Calculations on the (101) surface of Rh2GaAs [Pmn21] with RPBE yield an adsorption energy of C by RPBE of 3.08 eV.
Calculations on orthorhombic CoSn₃ (010) [#65] with RPBE yield an adsorption energy of C by RPBE of 2.94 eV.